First-principles data

TM gives rhombohedral AgPd5Al9 [R3] (remark: doubtful: it includes the strain energy of another functional's geometry) a ΔE_mix vs. P-3m1 Ag2Al3 and P-3m1 Pd2Al3 of -18.74 meV atom⁻¹.